Simulation summary

With r2SCAN, we obtain for hexagonal YScIn intermetallic (P6_3/mmc, hexagonal) a net magnetization of 0.3 μ_B/atom. Calculations on monoclinic YNi2B2 (yttrium nickel boride) (C2/c, monoclinic) with r2SCAN yield a mean Bader basin volume V_Bader of Y of 14.2 Å^3, a mean Bader basin volume V_Bader of Ni of 13.2 Å^3 and a mean Bader basin volume V_Bader of B of 9.7 Å^3. With r2SCAN, we obtain for NiCu5Au6 (Immm) an imaginary part of the interband dielectric function at 3 eV of 7.8 and an imaginary part of the interband dielectric function at 5 eV of 4.9. With r2SCAN, we obtain for orthorhombic Ca3Ni2Ga3 intermetallic (Cmcm, orthorhombic) an imaginary part of the interband dielectric function at 0.5 eV of 99, an imaginary part of the interband dielectric function at 0.75 eV of 56, an imaginary part of the interband dielectric function at 1 eV of 34, an imaginary part of the interband dielectric function at 1.25 eV of 23, an imaginary part of the interband dielectric function at 1.5 eV of 16 and an imaginary part of the interband dielectric function at 2 eV of 14.